At the mTASK level, beta-KrF2 (space group P42/mnm) (at 3 GPa) shows a hole eff. mass (directional harmonic avg.) of 1.874 m_e.

At the LDA (VWN) level, RuCu7 intermetallic (space group Fm-3m) shows a DOS within ~0.2 eV of EF of 0.678 states/eV per atom.

According to MS0, In2GaP2As (space group Cm) has a calculated Eg (direct) of 0.824 eV.

According to optPBE-vdW, the lithium calcium silver chloride LiCa2AgCl6 (space group R3) (+2% biaxial strain parallel to (0001)) has an electron effective mass m* of 0.55 m_e.

At the HSE06 level, the sodium chloride NaCl (space group R3m) (constrained to the AgCl lattice) shows a calculated band gap of 6.64 eV. In the lab, unstrained NaCl (NaCl structure, Fm-3m) shows a band gap of 8.5 eV (approximate value).

At the PET-OMat-S (machine-learned potential) level, Sr2Mg2ZnIn3Si4 (space group Cm) shows a volume of 22.9 Å^3/atom.

According to r2SCAN, the calcium copper arsenide CaCu6As2 (space group P4/mmm) (under +2.25% shear between [110] and [001]) (remark: doubtful: the k-mesh, or the interpolation on it, may be too coarse) has a d_min(As–first shell) of 2.395 Å and a longest center-to-vertex distance in the As coordination polyhedron of 2.404 Å.

According to SevenNet-l3i5 (machine-learned potential), AuSbO2 (space group R-3m) (remark: without LO-TO splitting) has an ω_max(Γ) of 704 cm^-1.

At the LDA level, Na4Si3Ge (space group Pmm2) (+1% biaxial strain parallel to (010), zero out-of-plane strain) shows a DOS within ~0.2 eV of EF of 0.271 states/eV per atom.

At the LDA level, Ru3Cu2Al5 (space group P2/m) shows a DOS within ~0.2 eV of EF of 0.277 states/eV per atom.

According to SevenNet-0 (machine-learned potential), PdSn3 intermetallic (space group Cmce) (-1% biaxial strain parallel to (001)) has a strain energy per atom of 0.672 meV/atom and an average in-plane normal stress (+ tensile, − compressive) of -0.454 GPa.

At the PBEsol level, BaMgNi5P2 (space group P4/mmm) (-0.5% uniaxial strain along [110]) shows a DOS within ~0.2 eV of EF of 0.653 states/eV per atom, a strain energy per atom of 0.015 meV/atom and a uniaxial stress (+ tensile, − compressive) of -0.086 GPa.

At the SevenNet-0 (machine-learned potential) level, beta-Ga2Se3 (space group Cc) (uniaxial strain ε = +0.5% along [010]) shows a strain energy per atom of 0.071 meV/atom and a uniaxial stress (+ tensile, − compressive) of 0.173 GPa.

At the AM05 level, Sc4Ag2CuAl intermetallic (space group R-3m) (remark: doubtful: it includes the strain energy of another functional's geometry) shows a formation energy of -0.30 eV/atom.

At the PBEsol level, Au5Al intermetallic (space group P4/mmm) (+0.8% biaxial strain parallel to (001)) shows a volume of 16.9 Å^3/atom.

According to r2SCAN, W2CoAl3 intermetallic (space group R-3m) (+3% biaxial strain parallel to (0001)) has a (0001) out-of-plane strain of -1.346 %.